When an In atom (bonded to 6 O at 2.11 to 2.40 Å) in amorphous indium zinc oxide with an atomic In:Zn ratio of 1:1 (defect-free, melt-quenched sample 1) is calculated with r²SCAN (remark: such values missed their lab check, which had only other elements; a learned potential made the glass), the quadrupole coupling constant C_Q of ¹¹⁵In is 179 MHz and the quadrupole asymmetry parameter η is 0.46.

We ran HSE06 on r2SCAN geometries on an In atom (bonded to 5 O; 3.90 Å from the defect) at an O vacancy holding one H (charge +1; as H on metal; the missing O was bonded to 1 In, 1 Ga and 1 Zn; nearest metals In at 1.7 Å, Ga at 2.1 Å, Zn at 2.2 Å, Zn at 2.8 Å and Ga at 3.0 Å) in amorphous InGaZnO4 cooled from the melt at 3 K/ps (remark: such values missed their lab check, which had only other elements; a learned potential made the glass) and found that its quadrupole coupling constant C_Q of ¹¹⁵In is 400 MHz.

When an In atom (bonded to 7 O; 2.93 Å from the defect) at interstitial H (charge -1; as a hydroxyl; nearest metals In at 2.5 Å, In at 2.6 Å, In at 2.7 Å, Zn at 2.8 Å and In at 2.8 Å) in amorphous In-Ga-Zn-O (In:Ga:Zn = 3:1:1) is calculated with LAK on r2SCAN geometries (remark: such values missed their lab check, which had only other elements; a learned potential made the glass; metals trap two of the electrons, and in HSE06 such forms are almost never as stable as charge +1; includes a lasting rearrangement of the glass), the quadrupole coupling constant C_Q of ¹¹⁵In is 140 MHz.

We ran r²SCAN on an In atom (bonded to 6 O; 3.76 Å from the defect) at interstitial H (charge +1; as a hydroxyl; nearest metals In at 2.4 Å, Zn at 2.5 Å, In at 2.6 Å, Zn at 2.9 Å and In at 3.2 Å) in amorphous In-Zn oxide (In:Zn = 5:1) (remark: such values missed their lab check, which had only other elements; a learned potential made the glass) and found that its quadrupole coupling constant C_Q of ¹¹⁵In is -213 MHz and its quadrupole asymmetry parameter η is 0.72.

We ran LAK on r2SCAN geometries on an In atom (bonded to 6 O; 3.96 Å from the defect) at an O vacancy (charge 0; the missing O was bonded to 2 In and 1 Ga; nearest metals In at 1.7 Å, In at 1.9 Å, Ga at 2.3 Å, In at 3.3 Å and In at 3.7 Å) in amorphous In-Ga-Zn oxide (In:Ga:Zn = 3:1:2) (remark: such values missed their lab check, which had only other elements; a learned potential made the glass; it may ionize in a larger cell) and found that its quadrupole coupling constant C_Q of ¹¹⁵In is -197 MHz.

We ran r²SCAN on an In atom (bonded to 6 O; to 5 O without the defect; 2.89 Å from the defect) at interstitial H (charge +1; as a hydroxyl; nearest metals In at 2.4 Å, In at 2.4 Å, In at 2.8 Å, In at 2.9 Å and In at 3.3 Å) in a-In2O3 (remark: such values missed their lab check, which had only other elements; a learned potential made the glass; the sign means little, as η is near 1) and found that its quadrupole coupling constant C_Q of ¹¹⁵In is 177 MHz and its quadrupole asymmetry parameter η is 0.91.

We ran HSE06 on r2SCAN geometries on an In atom (bonded to 5 O; 3.85 Å from the defect) at an O vacancy holding one H (charge +1; as H on metal; the missing O was bonded to 3 In and 1 Zn; nearest metals In at 2.1 Å, In at 2.2 Å, Zn at 2.4 Å, In at 2.8 Å and In at 3.4 Å) in amorphous In-Ga-Zn oxide (In:Ga:Zn = 10:1:1) (remark: such values missed their lab check, which had only other elements; a learned potential made the glass) and found that its quadrupole coupling constant C_Q of ¹¹⁵In is 213 MHz.

When an In atom (bonded to 4 O; 3.40 Å from the defect) at an O vacancy holding two H (charge 0; as two H on metals; the missing O was bonded to 3 In and 1 Ga; nearest metals Ga at 1.9 Å, In at 2.2 Å, In at 2.3 Å, In at 2.5 Å and In at 3.4 Å) in amorphous indium gallium oxide with an atomic In:Ga ratio of 2:1 is calculated with HSE06 on r2SCAN geometries (remark: such values missed their lab check, which had only other elements; a learned potential made the glass), the quadrupole coupling constant C_Q of ¹¹⁵In is 121 MHz.

We ran HSE06 on r2SCAN geometries on an In atom (with a share of the trapped electrons; neighbours O at 2.17, 2.25, 2.26, 2.28 and 2.42 Å; nearest metal In at 3.11 Å; 3.41 Å from the defect) at interstitial H (charge -1; as a hydroxyl; nearest metals In at 2.5 Å, In at 2.5 Å, In at 2.8 Å, In at 3.0 Å and In at 3.1 Å) in amorphous indium gallium oxide with an atomic In:Ga ratio of 3:1 (remark: such values missed their lab check, which had only other elements; a learned potential made the glass; it may ionize in a larger cell; metals trap two of the electrons, and in HSE06 such forms are almost never as stable as charge +1; includes a lasting rearrangement of the glass) and found that its quadrupole coupling constant C_Q of ¹¹⁵In is -182 MHz and its quadrupole asymmetry parameter η is 0.74.

When an In atom (bonded to 5 O; 2.77 Å from the defect) at interstitial H (charge +1; as a hydroxyl; nearest metals Zn at 2.5 Å, Zn at 2.6 Å, In at 2.8 Å, Zn at 2.9 Å and Zn at 3.0 Å) in amorphous In-Ga-Zn oxide (In:Ga:Zn = 2:1:2) is calculated with HSE06 on r2SCAN geometries (remark: such values missed their lab check, which had only other elements; a learned potential made the glass), the quadrupole coupling constant C_Q of ¹¹⁵In is -234 MHz.

When an In atom (bonded to 6 O; 3.44 Å from the defect) at interstitial H (charge -1; as a hydroxyl; nearest metals Zn at 2.3 Å, Ga at 2.5 Å, In at 2.5 Å, Zn at 2.7 Å and Ga at 2.8 Å) in amorphous In-Ga-Zn-O (In:Ga:Zn = 4:1:1) is calculated with LAK on r2SCAN geometries (remark: such values missed their lab check, which had only other elements; a learned potential made the glass; it may ionize in a larger cell; metals trap two of the electrons, and in HSE06 such forms are almost never as stable as charge +1; the sign means little, as η is near 1), the quadrupole coupling constant C_Q of ¹¹⁵In is -210 MHz.

We ran LAK on r2SCAN geometries on an In atom (bonded to 5 O and 1 H; to 5 O without the defect; 1.91 Å from the defect) at interstitial H (charge -1; as H on metal; nearest metals In at 1.9 Å, In at 1.9 Å, In at 2.5 Å, In at 2.8 Å and Zn at 3.3 Å) in amorphous In-Ga-Zn oxide (In:Ga:Zn = 5:1:3) (remark: such values missed their lab check, which had only other elements; a learned potential made the glass; usually not the lowest form at this charge) and found that its quadrupole coupling constant C_Q of ¹¹⁵In is 170 MHz.

When an In atom (with a share of the trapped electrons; neighbours O at 2.11, 2.13, 2.21 and 2.25 Å; nearest metal Zn at 2.74 Å; 2.8 Å from the defect) at interstitial H (charge -1; as a hydroxyl; nearest metals Zn at 2.3 Å, Ga at 2.5 Å, Zn at 2.6 Å, In at 2.8 Å and Zn at 2.9 Å) in amorphous In-Ga-Zn-O (In:Ga:Zn = 4:2:3) is calculated with HSE06 on r2SCAN geometries (remark: such values missed their lab check, which had only other elements; a learned potential made the glass; it may ionize in a larger cell; metals trap two of the electrons, and in HSE06 such forms are almost never as stable as charge +1; includes a lasting rearrangement of the glass), the quadrupole coupling constant C_Q of ¹¹⁵In is -322 MHz and the quadrupole asymmetry parameter η is 0.47.

We ran HSE06 on r2SCAN geometries on an In atom (with a share of the trapped electrons; neighbours O at 2.21, 2.21 and 2.26 Å; nearest metal In at 3.15 Å; 3.88 Å from the defect) at interstitial H (charge -1; as a hydroxyl; nearest metals In at 2.6 Å, In at 2.6 Å, In at 2.8 Å, Zn at 3.1 Å and In at 3.2 Å) in amorphous In-Ga-Zn-O (In:Ga:Zn = 2:2:1) (remark: such values missed their lab check, which had only other elements; a learned potential made the glass; metals trap two of the electrons, and in HSE06 such forms are almost never as stable as charge +1; includes a lasting rearrangement of the glass; the sign means little, as η is near 1) and found that its quadrupole coupling constant C_Q of ¹¹⁵In is -234 MHz and its quadrupole asymmetry parameter η is 0.93.

When an In atom (bonded to 6 O at 2.13 to 2.24 Å) in amorphous In-Ga-Zn-O (In:Ga:Zn = 5:1:6) (defect-free, melt-quenched sample 2) is calculated with LAK on r2SCAN geometries (remark: such values missed their lab check, which had only other elements; a learned potential made the glass), the quadrupole coupling constant C_Q of ¹¹⁵In is 80 MHz.